Calculated properties

At the PBE+D3(BJ) level, In3GaTeSe3 (Cm) shows a mean atomic volume of 29.4 A^3/atom.
At the HSE level, In4Ga2NSb5 (P3m1) shows a calculated bandgap of 0.00 eV.
According to GGA-PBE, MgLaYO4 (magnesium lanthanum yttrium oxide) (I4mm) has a mean atomic volume of 13.0 A^3/atom.
At the vdW-DF-cx level, Al2O2Te (I4/mmm) (remark: doubtful: it includes the strain energy of another functional's geometry) shows an E_form of -1.84 eV per atom.
At the GGA-PBE level, Sm2Ni2Cd intermetallic (P4/mbm) shows a mean atomic volume of 20.9 A^3/atom.
According to PET-OMAD-S (machine-learned potential), B11 ZrAg (P4/nmm) (remark: without LO-TO splitting) has a highest Γ-point phonon frequency of 212 1/cm.
At the GGA-PBE level, Sc3SbSeTe5 (Cm) (remark: doubtful) shows a conduction-band effective mass of 0.60 m_0.
At the HSE06@PBE level, a sheet of Ga4SeS3 (-0.8% uniaxial strain in its plane, at right angles to a shortest lattice vector) shows a calculated direct band gap of 3.299 eV.